First-principles data

formula	space group	functional	result
Nd2Te3	Pnma	r²SCAN+rVV10	elastic stiffness constant C44 33.9 GPa; elastic stiffness constant C55 28.1 GPa; elastic stiffness constant C66 31.7 GPa
SrAu2S4	I41/a	r2SCAN meta-GGA	elastic stiffness constant C11 71.7 GPa; elastic stiffness constant C12 36.8 GPa; elastic stiffness constant C13 47.8 GPa; elastic stiffness constant C33 162 GPa; elastic stiffness constant C44 23.7 GPa; elastic stiffness constant C66 19.1 GPa
CN2S3Y6	C2/m	r2SCAN meta-GGA	elastic stiffness constant C11 226 GPa; elastic stiffness constant C12 67.6 GPa; elastic stiffness constant C13 71.0 GPa; elastic stiffness constant C22 227 GPa; elastic stiffness constant C23 71.6 GPa; elastic stiffness constant C33 216 GPa
AsBaIn	Pnma	r²SCAN+rVV10	elastic stiffness constant C44 23.4 GPa; elastic stiffness constant C55 25.1 GPa; elastic stiffness constant C66 30.3 GPa
O6Si2SrV	C2/c	r²SCAN+U	elastic stiffness constant C11 204 GPa; elastic stiffness constant C12 105 GPa; elastic stiffness constant C13 66.9 GPa; elastic stiffness constant C22 186 GPa; elastic stiffness constant C23 62.0 GPa; elastic stiffness constant C33 262 GPa
Nb2NiO6	P1	r²SCAN+U	elastic stiffness constant C24 -38.7 GPa; elastic stiffness constant C25 -6.1 GPa; elastic stiffness constant C26 -11.9 GPa; elastic stiffness constant C34 -24.5 GPa; elastic stiffness constant C35 -32.9 GPa; elastic stiffness constant C36 8.4 GPa
ScCoC2	Amm2	r2SCAN meta-GGA	elastic stiffness constant C11 225 GPa; elastic stiffness constant C12 69.5 GPa; elastic stiffness constant C13 101 GPa; elastic stiffness constant C22 490 GPa; elastic stiffness constant C23 231 GPa; elastic stiffness constant C33 393 GPa
AuBi2Pr	P4/nmm	r²SCAN+rVV10	elastic stiffness constant C11 102 GPa; elastic stiffness constant C12 47.5 GPa; elastic stiffness constant C13 60.6 GPa; elastic stiffness constant C33 84.6 GPa; elastic stiffness constant C44 26.0 GPa; elastic stiffness constant C66 34.5 GPa
F5NSr4	Immm	r2SCAN meta-GGA	elastic stiffness constant C11 124 GPa; elastic stiffness constant C12 35.1 GPa; elastic stiffness constant C13 38.1 GPa; elastic stiffness constant C22 102 GPa; elastic stiffness constant C23 35.3 GPa; elastic stiffness constant C33 108 GPa
ZrNbMn4	C2/m	r2SCAN meta-GGA	elastic stiffness constant C46 0.4 GPa
InNb2Pd	Pmma	r2SCAN meta-GGA	elastic stiffness constant C44 64.2 GPa; elastic stiffness constant C55 45.0 GPa; elastic stiffness constant C66 39.9 GPa
Co3CrO16P4	Pm	r²SCAN+U	elastic stiffness constant C11 153 GPa; elastic stiffness constant C12 13.4 GPa; elastic stiffness constant C13 71.3 GPa; elastic stiffness constant C22 137 GPa; elastic stiffness constant C23 7.0 GPa; elastic stiffness constant C33 185 GPa